First-principles data

MFM capacitor at 0 V (ferroelectric: tetragonal P4mm PbZr₀.₅Ti₀.₅O₃ (001), both electrodes: Ir (001)), 17 cation planes thick, ending in (Zr,Ti)O2, ordered alloy, fcc Ir strained to fit the film, abrupt single-domain model, at the interface that the polarization points toward by r²SCAN+rVV10 (remark: not checked against measurements) => out-of-plane separation Δz between the film's outermost cations and the electrode's terminating plane 1.90 Å, intralayer buckling of the electrode's 1st layer 0.00 Å, Q_Bader/A of the electrode's nearer half -1.38 e/nm², mean QTAIM charge of the outermost O atoms in the film -1.21 e, maximum protrusion of film oxygen beyond the film's outermost cations -0.33 Å
orthorhombic (Pca2_1) Hf₀.₅Zr₀.₅O₂(001) ferroelectric capacitor with N-terminated TiN(111) electrodes at zero bias, 8 cation planes thick, ordered alloy, rock-salt TiN strained to fit the film, abrupt single-domain model, polarization counted from cubic fluorite, with 1 O removed for each outermost cation at its top interface, polarized away from the top interface, at the interface that the polarization points away from by r²SCAN+rVV10 (remark: not checked against measurements) => out-of-plane separation Δz between the film's outermost cations and the electrode's terminating plane 1.75 Å, intralayer buckling of the electrode's 1st layer 0.19 Å, Q_Bader/A of the electrode's nearer half -6.53 e/nm²
a shorted capacitor of tetragonal (P4mm) PbTiO3 (001) between Ru-ended RuAl(001) electrodes, 16 cation planes thick, ending in TiO2 below and PbO above, CsCl-type RuAl strained to fit the film, abrupt single-domain model, polarized toward the top interface, at the interface that the polarization points toward by r²SCAN+rVV10 (remark: not checked against measurements; the electrode is strained by up to 8.0%) => out-of-plane separation Δz between the film's outermost cations and the electrode's terminating plane 2.57 Å, intralayer buckling of the electrode's 1st layer 0.19 Å, Q_Bader/A of the electrode's nearer half -1.66 e/nm², mean QTAIM charge of the outermost O atoms in the film -1.16 e, maximum protrusion of film oxygen beyond the film's outermost cations -0.40 Å
hexagonal wurtzite Al₀.₈₆B₀.₁₄N(0001) slab between the V-terminated (111) surfaces of two VN electrodes shorted together, 8 cation planes thick, ordered alloy with zigzag chains of the rarer cation, rock-salt VN strained to fit the film, single domain, at the interface that the polarization points toward by r²SCAN+rVV10 (remark: not checked against measurements; an interface reacted; the film reconstructed here) => out-of-plane separation Δz between the film's outermost cations and the electrode's terminating plane 2.46 Å, intralayer buckling of the electrode's 1st layer 0.18 Å, Q_Bader/A of the electrode's nearer half 1.13 e/nm², mean QTAIM charge of the outermost N atoms in the film -2.36 e, maximum protrusion of film nitrogen beyond the film's outermost cations 1.12 Å
hexagonal wurtzite Ga₀.₆₇Sc₀.₃₃N(0001) slab between the C-terminated (111) surfaces of two TiC electrodes shorted together, 8 cation planes thick, ordered alloy with zigzag chains of the rarer cation, rock-salt TiC strained to fit the film, single domain, at the interface that the polarization points toward by r²SCAN+rVV10 (remark: not checked against measurements; the electrode is strained by up to 6.3%; an electrode reconstructed; an interface reacted) => out-of-plane separation Δz between the film's outermost cations and the electrode's terminating plane 2.04 Å, intralayer buckling of the electrode's 1st layer 0.09 Å, Q_Bader/A of the electrode's nearer half -3.78 e/nm², mean QTAIM charge of the outermost N atoms in the film -1.67 e, maximum protrusion of film nitrogen beyond the film's outermost cations -0.57 Å
RuAl/Hf₀.₅Zr₀.₅O₂/RuAl capacitor (polar Pca2_1 (001) film, (110) electrodes, short-circuited), 8 cation planes thick, ordered alloy, CsCl-type RuAl strained to fit the film, abrupt single-domain model, polarization counted from cubic fluorite, with 1/2 O removed and 1/2 N added for each outermost cation at its top interface, polarized toward the top interface, at the interface that the polarization points toward by r²SCAN+rVV10 (remark: not checked against measurements) => out-of-plane separation Δz between the film's outermost cations and the electrode's terminating plane 2.41 Å, intralayer buckling of the electrode's 1st layer 0.39 Å, Q_Bader/A of the electrode's nearer half 1.53 e/nm², mean QTAIM charge of the outermost N atoms in the film -1.68 e, mean QTAIM charge of the outermost O atoms in the film -1.30 e, maximum protrusion of film nitrogen beyond the film's outermost cations 1.13 Å
a shorted capacitor of polar (Pca21) Hf0.5Zr0.5O2 (111) between Ir(111) electrodes, 6 cation planes thick, ordered alloy, fcc Ir strained to fit the film, abrupt single-domain model, polarization counted from cubic fluorite, with 1/2 O removed and 1/2 N added for each outermost cation at its top interface, polarized toward the top interface, at the interface that the polarization points toward by r²SCAN+rVV10 (remark: not checked against measurements) => out-of-plane separation Δz between the film's outermost cations and the electrode's terminating plane 2.61 Å, intralayer buckling of the electrode's 1st layer 0.10 Å, Q_Bader/A of the electrode's nearer half -0.48 e/nm², mean QTAIM charge of the outermost N atoms in the film -1.25 e, mean QTAIM charge of the outermost O atoms in the film -1.28 e, maximum protrusion of film nitrogen beyond the film's outermost cations 1.26 Å
short-circuited Pt(111)/wurtzite AlN(0001)/Pt(111) capacitor, 8 cation planes thick, fcc Pt strained to fit the film, single domain, with 1/3 F added for each outermost cation at its top interface, polarized toward the top interface, at the interface that the polarization points away from by r²SCAN+rVV10 (remark: not checked against measurements; an electrode reconstructed) => out-of-plane separation Δz between the film's outermost cations and the electrode's terminating plane 2.64 Å, intralayer buckling of the electrode's 1st layer 0.35 Å, Q_Bader/A of the electrode's nearer half 1.23 e/nm², mean QTAIM charge of the outermost N atoms in the film -1.95 e, maximum protrusion of film nitrogen beyond the film's outermost cations 0.52 Å
tetragonal P4mm PbTiO₃(001) slab between two Ni-terminated NiAl(001) contacts held at the same potential, 16 cation planes thick, ending in TiO2 below and PbO above, CsCl-type NiAl strained to fit the film, abrupt single-domain model, polarized away from the top interface, at the interface that the polarization points toward by r²SCAN+rVV10 (remark: not checked against measurements) => out-of-plane separation Δz between the film's outermost cations and the electrode's terminating plane 1.80 Å, intralayer buckling of the electrode's 1st layer 0.00 Å, Q_Bader/A of the electrode's nearer half 0.48 e/nm², mean QTAIM charge of the outermost O atoms in the film -1.22 e, maximum protrusion of film oxygen beyond the film's outermost cations -0.13 Å
orthorhombic (Pca2_1) Hf₀.₅Zr₀.₅O₂(001) ferroelectric capacitor with O-terminated RuO₂(100) electrodes at zero bias, 8 cation planes thick, ordered alloy, rutile RuO2 strained to fit the film, abrupt single-domain model, polarization counted from cubic fluorite, with 1/2 O removed and 1/2 N added for each outermost cation at its top interface, polarized toward the top interface, at the interface that the polarization points toward by r²SCAN+rVV10 (remark: not checked against measurements; an electrode reconstructed; the film became distorted at an interface; the film reconstructed here) => out-of-plane separation Δz between the film's outermost cations and the electrode's terminating plane 1.39 Å, intralayer buckling of the electrode's 1st layer 0.94 Å, Q_Bader/A of the electrode's nearer half -3.33 e/nm², mean QTAIM charge of the outermost N atoms in the film -0.68 e, mean QTAIM charge of the outermost O atoms in the film -1.18 e, maximum protrusion of film nitrogen beyond the film's outermost cations 1.63 Å
MFM capacitor at 0 V (ferroelectric: tetragonal P4mm BaTiO₃ (001), both electrodes: Pt (001)), 17 cation planes thick, ending in TiO2, fcc Pt strained to fit the film, abrupt single-domain model, with Al in place of all the outermost cations at its top interface, polarized toward the top interface, reached by spontaneous reversal from the opposite polarity, at the interface that the polarization points toward by r²SCAN+rVV10 (remark: not checked against measurements) => out-of-plane separation Δz between the film's outermost cations and the electrode's terminating plane 2.18 Å, intralayer buckling of the electrode's 1st layer 0.00 Å, Q_Bader/A of the electrode's nearer half 0.62 e/nm², mean QTAIM charge of the outermost O atoms in the film -1.37 e, maximum protrusion of film oxygen beyond the film's outermost cations 0.06 Å
(001)-oriented tetragonal P4mm PbTiO₃ sandwiched between SrO-terminated SrRuO₃(001) (bottom) and Ag(001) (top), with the electrodes shorted, 17 cation planes thick, ending in TiO2, cubic perovskite SrRuO3 and fcc Ag strained to fit the film, abrupt single-domain model, polarized away from the top interface, reached by spontaneous reversal from the opposite polarity, at the interface that the polarization points toward by r²SCAN+rVV10 (remark: not checked against measurements; the top electrode is strained by up to 5.0%; the film reconstructed here) => out-of-plane separation Δz between the film's outermost cations and the electrode's terminating plane 1.94 Å, intralayer buckling of the electrode's 1st layer 0.27 Å, Q_Bader/A of the electrode's nearer half -0.24 e/nm², mean QTAIM charge of the outermost O atoms in the film -1.29 e, maximum protrusion of film oxygen beyond the film's outermost cations -0.19 Å
hexagonal wurtzite Al₀.₈₆B₀.₁₄N(0001) slab between the N-terminated (111) surfaces of two TaN electrodes shorted together, 8 cation planes thick, ordered alloy with zigzag chains of the rarer cation, rock-salt TaN strained to fit the film, single domain, at the interface that the polarization points away from by r²SCAN+rVV10 (remark: not checked against measurements; an electrode reconstructed; an interface reacted) => out-of-plane separation Δz between the film's outermost cations and the electrode's terminating plane 3.38 Å, intralayer buckling of the electrode's 1st layer 0.57 Å, Q_Bader/A of the electrode's nearer half 4.01 e/nm², mean QTAIM charge of the outermost N atoms in the film -2.18 e, maximum protrusion of film nitrogen beyond the film's outermost cations 0.89 Å
MFM capacitor at V = 0 (film: Pca21 ZrO₂ (001), both electrodes: W (110)), 8 cation planes thick, bcc W strained to fit the film, abrupt single-domain model, polarization counted from cubic fluorite, with 1/2 N added for each outermost cation at its top interface, polarized toward the top interface, at the interface that the polarization points away from by r²SCAN+rVV10 (remark: not checked against measurements) => out-of-plane separation Δz between the film's outermost cations and the electrode's terminating plane 2.78 Å, intralayer buckling of the electrode's 1st layer 0.26 Å, Q_Bader/A of the electrode's nearer half 3.07 e/nm², mean QTAIM charge of the outermost O atoms in the film -1.26 e, maximum protrusion of film oxygen beyond the film's outermost cations 1.39 Å
a shorted capacitor of wurtzite Al0.67Sc0.33N (0001) between Mo(110) electrodes, 8 cation planes thick, ordered alloy with zigzag chains of the rarer cation, bcc Mo strained to fit the film, single domain, with Mg in place of all the outermost cations at its top interface, polarized toward the top interface, at the interface that the polarization points away from by r²SCAN+rVV10 (remark: not checked against measurements; an interface reacted) => out-of-plane separation Δz between the film's outermost cations and the electrode's terminating plane 2.55 Å, intralayer buckling of the electrode's 1st layer 0.28 Å, Q_Bader/A of the electrode's nearer half 3.30 e/nm², mean QTAIM charge of the outermost N atoms in the film -2.03 e, maximum protrusion of film nitrogen beyond the film's outermost cations 0.86 Å
a shorted capacitor of wurtzite Al0.67Sc0.33N (0001) between Ti-ended TiN(111) electrodes, 8 cation planes thick, ordered alloy with zigzag chains of the rarer cation, rock-salt TiN strained to fit the film, single domain, with Al in place of the metal of the electrode's first plane at its top interface, polarized toward the top interface, at the interface that the polarization points toward by r²SCAN+rVV10 (remark: not checked against measurements; the electrode is strained by up to 5.6%) => out-of-plane separation Δz between the film's outermost cations and the electrode's terminating plane 2.67 Å, intralayer buckling of the electrode's 1st layer 0.02 Å, Q_Bader/A of the electrode's nearer half -3.12 e/nm², mean QTAIM charge of the outermost N atoms in the film -2.23 e, maximum protrusion of film nitrogen beyond the film's outermost cations -0.56 Å
short-circuited Pt(111)/wurtzite Al₀.₆₇Sc₀.₃₃N(0001)/Pt(111) capacitor, 8 cation planes thick, ordered alloy with zigzag chains of the rarer cation, fcc Pt strained to fit the film, abrupt single-domain model, with W in place of the metal of the electrode's first plane at its top interface, polarized toward the top interface, at the interface that the polarization points away from by r²SCAN+rVV10 (remark: not checked against measurements; an electrode reconstructed) => out-of-plane separation Δz between the film's outermost cations and the electrode's terminating plane 2.56 Å, intralayer buckling of the electrode's 1st layer 0.40 Å, Q_Bader/A of the electrode's nearer half -0.01 e/nm², mean QTAIM charge of the outermost N atoms in the film -1.82 e, maximum protrusion of film nitrogen beyond the film's outermost cations 0.49 Å
hexagonal wurtzite Ga₀.₆₇Sc₀.₃₃N(0001) slab between the Si-terminated (111) surfaces of two NiSi₂ electrodes shorted together, 8 cation planes thick, ordered alloy with zigzag chains of the rarer cation, fluorite-type NiSi2 strained to fit the film, abrupt single-domain model, at the interface that the polarization points away from by r²SCAN+rVV10 (remark: not checked against measurements) => out-of-plane separation Δz between the film's outermost cations and the electrode's terminating plane 2.43 Å, intralayer buckling of the electrode's 1st layer 0.13 Å, Q_Bader/A of the electrode's nearer half 5.11 e/nm², mean QTAIM charge of the outermost N atoms in the film -1.83 e, maximum protrusion of film nitrogen beyond the film's outermost cations 0.77 Å
wurtzite ZnO(0001) thin film sandwiched between RuAl(110) electrodes under short-circuit conditions, 8 cation planes thick, CsCl-type RuAl strained to fit the film, abrupt single-domain model, at the interface that the polarization points toward by r²SCAN+rVV10 (remark: not checked against measurements; the electrode is strained by up to 6.2%; an electrode reconstructed) => out-of-plane separation Δz between the film's outermost cations and the electrode's terminating plane 2.40 Å, intralayer buckling of the electrode's 1st layer 0.21 Å, Q_Bader/A of the electrode's nearer half -0.91 e/nm², mean QTAIM charge of the outermost O atoms in the film -1.24 e, maximum protrusion of film oxygen beyond the film's outermost cations -0.69 Å
Pca2_1 Hf₀.₅Zr₀.₅O₂(001) ferroelectric capacitor with Si-terminated CoSi₂(001) electrodes under short-circuit boundary conditions, 8 cation planes thick, ordered alloy, fluorite-type CoSi2 strained to fit the film, abrupt single-domain model, polarization counted from cubic fluorite, with 1/2 O added and 1/2 H added for each outermost cation at its top interface, polarized toward the top interface, at the interface that the polarization points toward by r²SCAN+rVV10 (remark: not checked against measurements; the electrode is strained by up to 5.1%; an electrode reconstructed) => out-of-plane separation Δz between the film's outermost cations and the electrode's terminating plane 2.70 Å, intralayer buckling of the electrode's 1st layer 0.17 Å, Q_Bader/A of the electrode's nearer half 7.76 e/nm², mean QTAIM charge of the outermost H atoms in the film -0.67 e, mean QTAIM charge of the outermost O atoms in the film -1.46 e, maximum protrusion of film hydrogen beyond the film's outermost cations 1.13 Å
a shorted capacitor of polar (Pca21) Hf0.5Zr0.5O2 (001) between W(110) electrodes, 8 cation planes thick, ordered alloy, bcc W strained to fit the film, abrupt single-domain model, polarization counted from cubic fluorite, with V in place of all the outermost cations and 1/2 O added for each outermost cation at its top interface, polarized away from the top interface, at the interface that the polarization points away from by r²SCAN+rVV10 (remark: not checked against measurements; the film reconstructed here) => out-of-plane separation Δz between the film's outermost cations and the electrode's terminating plane 2.70 Å, intralayer buckling of the electrode's 1st layer 0.27 Å, Q_Bader/A of the electrode's nearer half 7.66 e/nm², mean QTAIM charge of the outermost O atoms in the film -1.13 e, maximum protrusion of film oxygen beyond the film's outermost cations 1.49 Å
MFM capacitor at 0 V (ferroelectric: tetragonal P4mm PbZr₀.₅Ti₀.₅O₃ (001), both electrodes: Rh (001)), 16 cation planes thick, ending in (Zr,Ti)O2 below and PbO above, ordered alloy, fcc Rh strained to fit the film, single domain, polarized away from the top interface, at the interface that the polarization points away from by r²SCAN+rVV10 (remark: not checked against measurements; the electrode is strained by up to 6.0%; an interface reacted) => out-of-plane separation Δz between the film's outermost cations and the electrode's terminating plane 2.63 Å, intralayer buckling of the electrode's 1st layer 0.52 Å, Q_Bader/A of the electrode's nearer half 1.94 e/nm², mean QTAIM charge of the outermost O atoms in the film -1.06 e, maximum protrusion of film oxygen beyond the film's outermost cations 1.48 Å
shorted metal/Zn₀.₆₇Mg₀.₃₃O/metal structure ((0001)-oriented wurtzite film, Zr(0001) electrodes), 8 cation planes thick, ordered alloy with zigzag chains of the rarer cation, hcp Zr strained to fit the film, single domain, at the interface that the polarization points away from by r²SCAN+rVV10 (remark: not checked against measurements; an interface reacted) => out-of-plane separation Δz between the film's outermost cations and the electrode's terminating plane 2.29 Å, intralayer buckling of the electrode's 1st layer 0.02 Å, Q_Bader/A of the electrode's nearer half 16.34 e/nm², mean QTAIM charge of the outermost O atoms in the film -1.49 e, maximum protrusion of film oxygen beyond the film's outermost cations 3.60 Å